fcc nickel, no spin
functional: DFT-PBEsol
remark: doubtful: it includes the strain energy of another functional's geometry
energy relative to the ferromagnetic start: 48.74 meV per Ni atom